Calculated properties

formula & case & functional & remark & result \\
\hline
bare amorphous Al$_{2}$O$_{3}$ surface & reaction SiMe3(NMe2) → SiC4H12N* + CH3* (SiMe3(NMe2) = (dimethylamino)trimethylsilane), 1.11 nm² supercell, gas pressure 10 Pa & transition-state theory on HSE06-D3(BJ)//r²SCAN+rVV10 & r2SCAN+rVV10 missed its lab check on sticking probabilities; one patch of a glass that a learned potential made; with estimated vibrations & log₁₀ of the net reaction rate per surface site (s⁻¹) at 150 °C, side reactions ignored 1.3; log₁₀ of the net reaction rate per surface site (s⁻¹) at 250 °C, side reactions ignored 3.4; log₁₀ of the net reaction rate per surface site (s⁻¹) at 350 °C, side reactions ignored 4.1; log₁₀ of the net reaction rate per surface site (s⁻¹) at 450 °C, side reactions ignored 3.5 \\
bare W(110) & reaction [C5H4N]* + Mo(NtBu)2(NMe2)2 → NMe2* + [C5H4N]Mo(NtBu)2(NMe2)* (Mo(NtBu)2(NMe2)2 = bis(tert-butylimido)bis(dimethylamido)molybdenum) at a full inhibitor layer of pyridine (bound by pyridine → C5H4N* + ½ H2; 4.7 per nm²), less one molecule per cell,, 1.48 nm² cell, gas at 10 Pa & transition-state theory on optB88-vdW//r²SCAN+rVV10 & not checked against measurements; the product can fall back, so it assumes a further step that takes 1 s; with estimated vibrations & log₁₀ of the net reaction rate per surface site (s⁻¹) at 150 °C, side reactions ignored -31.6; log₁₀ of the net reaction rate per surface site (s⁻¹) at 250 °C, side reactions ignored -29.3; log₁₀ of the net reaction rate per surface site (s⁻¹) at 350 °C, side reactions ignored -27.7 \\
amorphous SiO2 with 4.1 OH per nm² & reaction O-H* + Hf(NMe2)4 → O-Hf(NMe2)3* + HNMe2 (Hf(NMe2)4 = tetrakis(dimethylamido)hafnium) at a full inhibitor layer of butyl(dimethylamino)dimethylsilane (bound by SiMe2(nBu)(NMe2) + H* → SiC6H15* + C2H7N; 2.1 per nm²), 1.45 nm² cell, gas at 10 Pa & transition-state theory on ωB97M-V//r²SCAN+rVV10 & not checked against measurements; from a constrained structure, not a true saddle; one patch of a glass that a learned potential made; the slab has a lower form; the true top may be higher; with estimated vibrations & log₁₀ of the net reaction rate per surface site (s⁻¹) at 150 °C, side reactions ignored -5.0; log₁₀ of the net reaction rate per surface site (s⁻¹) at 250 °C, side reactions ignored -5.1; log₁₀ of the net reaction rate per surface site (s⁻¹) at 350 °C, side reactions ignored -5.1 \\
amorphous HfO2 with 6.7 OH per nm² & reaction O-[C4H12NSi]* + HfCp2Me2 → O-Hf(C5H5)2Me* + [C4H12NSi]Me (HfCp2Me2 = bis(cyclopentadienyl)dimethylhafnium) at a full inhibitor layer of bis(dimethylamino)dimethylsilane (bound by SiMe2(NMe2)2 + H* → SiC4H12N* + C2H7N; 1.7 per nm²), 1.19 nm² cell, gas at 10 Pa & transition-state theory on ωB97M-V//r²SCAN+rVV10 & not checked against measurements; a higher saddle may lie on the way; from a constrained structure, not a true saddle; one patch of a glass that a learned potential made; with estimated vibrations & log₁₀ of the net reaction rate per surface site (s⁻¹) at 150 °C, side reactions ignored -33.9; log₁₀ of the net reaction rate per surface site (s⁻¹) at 250 °C, side reactions ignored -27.9; log₁₀ of the net reaction rate per surface site (s⁻¹) at 350 °C, side reactions ignored -23.9 \\
bare (001) face of TiSi$_{2}$ in the C54 structure (Strukturbericht notation) & reaction [C4H9S]* + HfCl4 → Cl* + [C4H9S]HfCl3 at a full inhibitor layer of butanethiol (bound by BuSH → C4H9S* + H*; 5.1 per nm²), less one molecule per cell,, 1.57 nm² supercell, gas pressure 10 Pa & transition-state theory on rev-vdW-DF2//r²SCAN+rVV10 & not checked against measurements; from a constrained structure, not a true saddle; the products lie above the transition state; the separated products may be too high; the slab has a lower form; the top may be a constrained point on the way into the layer; with estimated vibrations & log₁₀ of the net reaction rate per surface site (s⁻¹) at 150 °C, side reactions ignored -8.8; log₁₀ of the net reaction rate per surface site (s⁻¹) at 250 °C, side reactions ignored -5.9; log₁₀ of the net reaction rate per surface site (s⁻¹) at 350 °C, side reactions ignored -4.0 \\
hydroxylated monoclinic ZrO$_{2}$($\bar{1}$11) facet bearing 4.5 bridging OH groups per square nanometer & reaction O-H* + Ru(tmm)(CO)3 → O-Ru(CO)3(tmm·H)* (Ru(tmm)(CO)3 = tricarbonyl(trimethylenemethane)ruthenium) at a full inhibitor layer of trimethoxy(propyl)silane (bound by Si(nPr)(OMe)3 + H* → SiC5H13O2* + CH4O; 2.3 per nm²), less one molecule per cell,, 1.33 nm² supercell, gas pressure 10 Pa & transition-state theory on r²SCAN+rVV10 & not checked against measurements; from a constrained structure, not a true saddle; the product can fall back, so it assumes a further step that takes 1 s; the true top may be higher; with estimated vibrations & log₁₀ of the net reaction rate per surface site (s⁻¹) at 150 °C, side reactions ignored -10.1; log₁₀ of the net reaction rate per surface site (s⁻¹) at 250 °C, side reactions ignored -10.5; log₁₀ of the net reaction rate per surface site (s⁻¹) at 350 °C, side reactions ignored -11.0 \\
bare Ru(0001) slab & reaction HfCp2Cl2 → Hf(C5H5)2Cl* + Cl* (HfCp2Cl2 = dichlorobis(cyclopentadienyl)hafnium) at a full inhibitor layer of bis(dimethylamino)dimethylsilane (bound by SiMe2(NMe2)2 → SiC6H17N2* + ½ H2; 1.9 per nm²), less one molecule per cell,, 1.57 nm² supercell, gas pressure 10 Pa & transition-state theory on r²SCAN+rVV10 & not checked against measurements; from a constrained structure, not a true saddle; the product can fall back, so it assumes a further step that takes 1 s; with estimated vibrations & log₁₀ of the net reaction rate per surface site (s⁻¹) at 150 °C, side reactions ignored -0.3; log₁₀ of the net reaction rate per surface site (s⁻¹) at 250 °C, side reactions ignored -2.7; log₁₀ of the net reaction rate per surface site (s⁻¹) at 350 °C, side reactions ignored -4.6 \\
bare Cu(111) slab & reaction HfCp(NMe2)3 → Hf(C5H5)(NMe2)2* + NMe2* (HfCp(NMe2)3 = (cyclopentadienyl)tris(dimethylamido)hafnium) at a full inhibitor layer of butanethiol (bound by BuSH → C4H9S* + ½ H2; 6.1 per nm²), less one molecule per cell,, 1.48 nm² supercell, gas pressure 10 Pa & transition-state theory on rev-vdW-DF2//r²SCAN+rVV10 & not checked against measurements; a surface atom is drawn up, over an unknown barrier; from a constrained structure, not a true saddle; its electronic state is in doubt; the final products' energy is unknown; with estimated vibrations & log₁₀ of the net reaction rate per surface site (s⁻¹) at 150 °C, side reactions ignored -45.1; log₁₀ of the net reaction rate per surface site (s⁻¹) at 250 °C, side reactions ignored -37.5; log₁₀ of the net reaction rate per surface site (s⁻¹) at 350 °C, side reactions ignored -32.4 \\